Simulation summary

## Ru in Fm-3m, Nb on Ru's site at the intrinsic stacking fault on (111)
r²SCAN (VASP) results
remark: not checked against measurements
segregation energy (on the site nearest the fault plane, negative if bound): 0.180 eV
segregation energy (on the lowest site near the fault, negative if bound): -0.046 eV